Compound; Symmetry; Case; lab value; Functional; Remark; Result
ScTaAl₄; F-43m; point defect Va_Sc[0], supercell size: 24 atoms; -; OFR2; -; electronic DOS in a window of about ±0.4 eV centered on the Fermi energy 0.420 states/eV per atom
La2I5; P21/m; (010) surface, 8.6 Å film; -; DFT (r2SCAN); -; ionization potential (IP) 3.6 eV
AlTe; Fm-3m; -; -; MS2; -; electronic DOS in a window of about ±0.4 eV centered on the Fermi energy 0.418 states/eV per atom
monoclinic Ag₂CO₃; -; point defect Be_C, 1-in-6 replacement; -; r²SCAN+D3(BJ)-ATM; -; energy of substitution 0.0 eV
YPt2Ga; -; (10-10) film, about 11 Å thick (on the ordered crystal's own axes), with Pd for the outermost Pt; -; DFT (r2SCAN); -; electron work function 3.5 eV
In3AsSb2; C2/m; Te substituting for Sb (next to 5 In and 1 Sb), 1 in 8; -; DFT-PBEsol; -; electronic DOS in a window of about ±0.4 eV centered on the Fermi energy 0.368 states/eV per atom
(010) Mg₆InBi₅ surface; P-1; thickness t = 13.1 Å; -; vdW-DF-cx; -; electronic DOS in a window of about ±0.2 eV centered on the Fermi energy 0.294 states/eV per atom
BaAuZnIn; R3m; point defect Nᵢ[0], supercell size: 32 atoms; -; DFT (r2SCAN); -; electronic DOS in a window of about ±0.4 eV centered on the Fermi energy 0.512 states/eV per atom
Ba₂MgRuO₆; Fm-3m; point defect Zn_Mg, 1-in-4 replacement; -; DFT (r2SCAN); not the ground state; "electronic DOS in a window of about ±0.4 eV centered on the Fermi energy 0.333 states/eV per atom; degree of spin polarisation around EF 96.34 %; total spin magnetic moment of the cell 8 Bohr magnetons; largest local spin magnetic moment μ_spin 1.190 Bohr magnetons"
CsCu₄S₃; P4/mmm; -; -; DFT (r2SCAN); -; electronic DOS in a window of about ±0.4 eV centered on the Fermi energy 0.508 states/eV per atom
low cristobalite (SiO₂); -; (001) surface, thickness t = 12.3 Å; SiO2 (phase not stated): electron affinity = 0.9 eV; PBEsol+D3(BJ); -; E_vac − E_CBM 4.2 eV
Ni8Al; I4/mmm; (001) surface, 7.0 Å film; -; optPBE-vdW; -; magnetic moment 0.4 μ_B/atom